Computed values

Pt2Au2Cd (R-3m) by r²SCAN => theoretical density 17.71 g/cm^3, formation energy with respect to competing phases 92 meV per atom, cohesive energy (E<sub>coh</sub>) 3.95 eV per atom, total DOS at the Fermi energy 0.43 per eV per atom
Ag<sub>2</sub>AlO<sub>2</sub> (silver aluminum oxide) (R-3m) by r²SCAN => magnetic moment per atom 0.0 Bohr magnetons per atom
SrThSc<sub>2</sub>IrGeN (P4/nmm) by r²SCAN => magnetic moment per atom 0.0 Bohr magnetons per atom
Sr<sub>4</sub>In<sub>2</sub>N (strontium indium nitride) (I4<sub>1</sub>/amd), (112) surface plane by r²SCAN => vacuum work function 2.3 eV
Ni-Ga compound NiGa<sub>2</sub> (Im-3m) by r²SCAN => compression modulus 122 GPa
LaLu(CN2)3 (R3c) by r²SCAN => magnetic moment per atom 0.0 Bohr magnetons per atom
Ni<sub>8</sub>N (nickel nitride) (Pmma), (001) surface plane by r²SCAN => adsorption energy of intact H<sub>2</sub>O (r²SCAN) -0.20 eV
NaY<sub>4</sub>GaS<sub>4</sub> (sodium yttrium gallium sulfide) (I4/m) by GGA-PBEsol => theoretical density 4.43 g/cm^3, formation energy with respect to competing phases 155 meV per atom, total DOS at the Fermi energy 0.59 per eV per atom
CaIr<sub>2</sub>Si (calcium iridium silicide) (Cmcm) by r²SCAN => magnetic moment per atom 0.0 Bohr magnetons per atom
(H<sub>3</sub>O)<sub>2</sub>(N<sub>2</sub>O<sub>4</sub>)(NO<sub>3</sub>)<sub>2</sub> (P-1), element: N by r2SCAN, initial state alone => mean initial-state E<sub>B</sub>(N 1s) 401.24 eV, initial-state ΔE<sub>B</sub> of N 1s (max − min over sites) 0.97 eV
CsKSi2 (R3) by r²SCAN => calculated energy band gap 1.6 eV
NaTi2(PO4)3 (R-3c) by r²SCAN => modulus of elasticity in shear 61 GPa, E-modulus 157 GPa
cesium aluminum tungstate (Cmcm) by r²SCAN => compression modulus 83 GPa
LuHfTaO<sub>6</sub> (lutetium hafnium tantalum oxide) (Pna2<sub>1</sub>) by HSE => average volume per atom 12 Å^3/atom
Bi<sub>3</sub>SbS<sub>6</sub> (P2<sub>1</sub>/m) by r2SCAN+D4 => modulus of elasticity in shear 9 GPa, E-modulus 26 GPa
TlBaBiTeO6 (P4/nmm) by r2SCAN+rVV10 => theoretical density 8.43 g/cm^3, formation energy with respect to competing phases 1 meV per atom, cohesive energy (E<sub>coh</sub>) 4.34 eV per atom
TiV2O7 (C2), (111) surface by r²SCAN (remark: perhaps lowered by a distortion) => γ<sub>surf</sub> 0.6 J/m^2
Mg<sub>3</sub>CoO<sub>4</sub> (magnesium cobalt oxide) (Pm-3m) by r2SCAN+U => calculated energy band gap 3.3 eV
SrMgSi (strontium magnesium silicide) (P4/nmm) by r²SCAN => average volume per atom 26 Å^3/atom
NaPb<sub>6</sub>GdTh<sub>8</sub>Cl<sub>48</sub> (P-3) by r2SCAN+rVV10 => theoretical density 4.21 g/cm^3, formation energy with respect to competing phases 77 meV per atom, cohesive energy (E<sub>coh</sub>) 4.34 eV per atom
GaAl<sub>2</sub>GeSiAs<sub>3</sub> (11-23) surface (R3m) by r²SCAN (remark: may be polar) => γ<sub>surf</sub> 1.0 J/m^2
Na<sub>4</sub>Ca<sub>2</sub>GeSe<sub>2</sub> (P-3m1) by HSE => calculated minimum direct band gap 0.92 eV, calculated E<sub>g</sub> (with SOC) 0.77 eV
CdZnAsI (Pna2<sub>1</sub>) by r2SCAN+rVV10 => compression modulus 36 GPa
Mg<sub>5</sub>Sc<sub>10</sub>Zr<sub>2</sub>Te<sub>21</sub>Se<sub>3</sub> (P3m1), treated as non-magnetic by r2SCAN+rVV10 => formation energy -1.3 eV per atom